[PBE] AlLuO6Sc2 (No. 146), cell parameters taken from Sc2BiAlO6: nearest-neighbor distance averaged over all atoms = 2.047 Å, average Lu-site bond length (3 nearest neighbors) = 2.181 Å
[r2SCAN] HfSi8Ta2Ti (No. 6), -3.6% biaxial strain parallel to (001), zero out-of-plane strain: nearest-neighbor distance averaged over all atoms = 2.439 Å, minimum first-shell coordination distance d_min of Ti = 2.481 Å, longest Ti–neighbour distance in the first coordination sphere = 2.796 Å
[PBE] ordered Sc0.75Ga0.25N (No. 65), cell parameters taken from Sc3InN4: nearest-neighbor distance averaged over all atoms = 2.256 Å, average Ga-site bond length (6 nearest neighbors) = 2.276 Å
[r2SCAN] Co3NiRu (No. 160), cell parameters taken from FeCo3Ni: nearest-neighbor distance averaged over all atoms = 2.455 Å, average Ru-site bond length (12 nearest neighbors) = 2.531 Å
[rev-vdW-DF2] Nb4S3Se4Te (No. 156), cell parameters taken from Mo4S3Se4Te: nearest-neighbor distance averaged over all atoms = 2.534 Å, average Nb-site bond length (6 nearest neighbors) = 2.564 Å
[PBE] HfMoN2 (No. 187), +2% biaxial strain parallel to (0001), zero out-of-plane strain: nearest-neighbor distance averaged over all atoms = 2.232 Å, minimum first-shell coordination distance d_min of Hf = 2.289 Å, longest Hf–neighbour distance in the first coordination sphere = 2.289 Å
[PBE+D3(BJ)] BiS2Sb3Te4 (No. 160), +2.4% biaxial strain parallel to (001), zero out-of-plane strain: nearest-neighbor distance averaged over all atoms = 2.947 Å, minimum first-shell coordination distance d_min of S = 2.751 Å, longest S–neighbour distance in the first coordination sphere = 2.799 Å
[PBE] BiTeI, sheet, +0.75% biaxial strain in its plane: nearest-neighbor distance averaged over all atoms = 3.149 Å, geometric thickness (center to center of the outermost atoms) = 3.741 Å, minimum first-shell coordination distance d_min of I = 3.291 Å, longest I–neighbour distance in the first coordination sphere = 3.291 Å